DFT results

rev-vdW-DF2 gives the reaction AlH(iPr-amd)* → AlH* + iPr-amd* on Al-terminated Ni2Al3(10-11) (iPr-amd: N,N'-diisopropylacetamidinate) a d_TS(Al-N), breaking bond of 2.22 Å, a ν_imag of the transition state (magnitude, slab frozen) of 21 cm^-1, a total net Bader charge of the adsorbed species in the TS geometry of -1.33 e and a change in forward activation energy on including zero-point energy of 0.03 eV.